| Formula | Case | Functional | Remark | ΔE_ads for the molecularly adsorbed state (negative = stable) [eV] |
|---|---|---|---|---|
| amorphous SiO2 with 4.1 OH/nm² | bis(ethylcyclopentadienyl)ruthenium adsorbed on a full inhibitor layer of butyltrihydroxysilane (bound by Si(nBu)(OH)3 + H* → SiC4H11O2* + H2O; 2.8 per nm²), less one molecule per cell,, surface cell area 1.45 nm² | ωB97M-V//r2SCAN+rVV10 | not checked against measurements; one patch of a glass that a learned potential made; the slab has a lower form | -1.13 |